Calculated properties

Formula	Case	Functional	Remark	Result
amorphous InGaZnO$_{4}$ with 6.9 OH groups/nm²	intact adsorbed InEt3, areal coverage of 0.86 per square nanometer	r2SCAN on r2SCAN+rVV10 geometries	one small patch, and a learned potential made the glass; the surface is metastable, as it has a lower form	E$_{vac}$(with adsorbate) − E$_{vac}$(without adsorbate) 0.21 eV
(101) surface of α-cristobalite SiO$_{2}$ with 4.9 Q³ silanols/nm²	band of the symmetric C-H stretch of CH3 bonded to N (4 modes per cell) at the reacting site before the step O-Hf(C5H5)(NMe2)2* → O-HfH(C5H5)(NMe2)* + MeN=CH2 (earlier: HfCp(NMe2)3 binds at O-H and loses NMe2 as HNMe2), cell area 1.6 nm²	r2SCAN+rVV10	-	bond length averaged over the stretching bonds 1.100 Å; Cartesian spring constant between the bonded atoms along the internuclear axis 27.8 eV/Å²
clean Ru(0001)	reaction HfCl4 → HfCl3* + Cl* at a full inhibitor layer of diethyl sulfide (bound by Et2S → C2H5S* + C2H5*; 2.5 per nm²), less one molecule per cell,, 1.57 nm² surface unit cell, gas-phase pressure of 10 Pa	transition-state theory on optB88-vdW//r2SCAN+rVV10	not checked against measurements; an unconfirmed saddle; with estimated vibrations	Arrhenius activation energy of the reaction from the adsorbed state at 250 °C 0.35 eV; log10 of the surface reaction rate constant relative to the adsorbed state, k in s⁻¹, T = 250 °C 9.8; log10 of the backward rate constant (s⁻¹) at 250 °C 9.5; log10 of the gross forward rate per site in s⁻¹ at 250 °C, not corrected for the reverse reaction 4.1